Computed values

| Crystal | Symmetry | System | Method | Remark | Result |
|---|---|---|---|---|---|
| ZrSe2 | P-6m2 | layer: kind 1 of 3 | r2SCAN+rVV10 | - | exfoliation energy 16.7 meV/Å²; exfoliation energy 67 meV/atom; exfoliation energy from a better stacking 17.8 meV/Å²; layer ionisation energy 6.66 eV |
| Na2Hf(OH)6 | R-3 | - | r2SCAN+rVV10 | - | exfoliation energy 32.3 meV/Å²; exfoliation energy 65 meV/atom; exfoliation energy from a better stacking 35.6 meV/Å²; layer ionisation energy 5.90 eV |
| CoSeO3·H2O | P2_1/c | - | r2SCAN+U+rVV10 | - | exfoliation energy 15.8 meV/Å²; exfoliation energy 27 meV/atom; layer ionisation energy 5.83 eV; layer electron affinity 2.27 eV |
| Mg2In2SeS4 | P-3m1 | - | r2SCAN+rVV10 | - | exfoliation energy 16.3 meV/Å²; exfoliation energy 24 meV/atom; layer ionisation energy 5.37 eV; layer electron affinity 4.20 eV; layer thickness between outermost nuclei 12.74 Å |
| CaCr2F12 | P-1 | - | r2SCAN+U+rVV10 | - | exfoliation energy 14.7 meV/Å²; exfoliation energy 23 meV/atom; layer ionisation energy 9.40 eV; layer electron affinity 8.43 eV |
| La8CN3 | C2/m | - | r2SCAN+rVV10 | - | exfoliation energy 79.2 meV/Å²; exfoliation energy 314 meV/atom; layer states at Fermi level 0.54 per eV per atom; layer work function 3.63 eV; layer net moment 0.44 μB per formula unit |
| SnTe2 | P-3m1 | - | r2SCAN+rVV10 | - | exfoliation energy 18.9 meV/Å²; exfoliation energy 94 meV/atom; layer work function 5.33 eV; layer thickness between outermost nuclei 3.50 Å; layer strain when freed -1.0 % |
| UI2F | R3m | - | r2SCAN+rVV10 | - | exfoliation energy 14.3 meV/Å²; exfoliation energy 56 meV/atom; layer ionisation energy 4.55 eV |
| SrPd2F6 | C2/m | - | r2SCAN+rVV10 | - | exfoliation energy 19.3 meV/Å²; exfoliation energy 55 meV/atom; exfoliation energy from a better stacking 20.5 meV/Å²; layer ionisation energy 6.99 eV |
| GaSnICl4 | C2/m | - | r2SCAN+rVV10 | - | exfoliation energy 9.7 meV/Å²; exfoliation energy 58 meV/atom; layer ionisation energy 6.80 eV |
| Tl2PbS2 | P-3m1 | - | r2SCAN+rVV10 | - | exfoliation energy 22.5 meV/Å²; exfoliation energy 67 meV/atom; exfoliation energy from a better stacking 22.8 meV/Å² |
| ZnMoO4 | C2/c | - | r2SCAN+rVV10 | - | exfoliation energy 26.3 meV/Å²; exfoliation energy 50 meV/atom; exfoliation energy from a better stacking 27.7 meV/Å²; layer ionisation energy 7.97 eV |
| C6H6MnN4S2 | P2_1/c | - | r2SCAN+rVV10 | - | exfoliation energy 15.7 meV/Å²; exfoliation energy 25 meV/atom; layer ionisation energy 4.67 eV; layer electron affinity 1.76 eV |
| Bi2Te2Se | R-3m | - | r2SCAN+rVV10 | - | exfoliation energy 18.3 meV/Å²; exfoliation energy 59 meV/atom; layer ionisation energy 5.65 eV |
| C20H20N4O18Tb2 | P-1 | - | r2SCAN+rVV10 | 4f levels left out | exfoliation energy 44.1 meV/Å²; exfoliation energy 46 meV/atom; exfoliation energy without relaxing the layer 53.3 meV/Å²; layer ionisation energy 4.48 eV |
| MnPO3F·2H2O | P-1 | - | r2SCAN+U+rVV10 | - | exfoliation energy 34.7 meV/Å²; exfoliation energy 42 meV/atom; exfoliation energy without relaxing the layer 53.0 meV/Å²; layer ionisation energy 5.42 eV |
| C3HF6KO4S2 | C2/c | - | r2SCAN+rVV10 | - | exfoliation energy 9.3 meV/Å²; exfoliation energy 11 meV/atom; layer ionisation energy 7.07 eV; layer electron affinity 1.35 eV |
| C2H2CuN3 | P-1 | - | r2SCAN+rVV10 | - | exfoliation energy 20.9 meV/Å²; exfoliation energy 36 meV/atom; layer ionisation energy 4.25 eV; layer electron affinity 1.82 eV |
| GeSb | P-3m1 | - | r2SCAN+rVV10 | - | exfoliation energy 19.3 meV/Å²; exfoliation energy 72 meV/atom; layer ionisation energy 5.10 eV |
| Sb3TeI4Cl3 | P3m1 | - | r2SCAN+rVV10 | - | exfoliation energy 10.9 meV/Å²; exfoliation energy 60 meV/atom; layer step in vacuum level 0.54 eV; layer thickness between outermost nuclei 3.88 Å |
| NiPd2Te6 | P-31m | - | r2SCAN+rVV10 | - | exfoliation energy 37.8 meV/Å²; exfoliation energy 174 meV/atom; layer ionisation energy 4.59 eV |
| LuOAt | P4/nmm | - | r2SCAN+rVV10 | - | exfoliation energy 17.9 meV/Å²; exfoliation energy 45 meV/atom; layer ionisation energy 5.60 eV |
| IrSe2F | P3m1 | - | r2SCAN+rVV10 | - | exfoliation energy 18.3 meV/Å²; exfoliation energy 57 meV/atom; layer step in vacuum level 1.25 eV; layer thickness between outermost nuclei 4.12 Å |
| Pb2MnBr6 | C2/m | - | r2SCAN+U+rVV10 | - | exfoliation energy 14.8 meV/Å²; exfoliation energy 78 meV/atom; exfoliation energy without relaxing the layer 23.5 meV/Å² |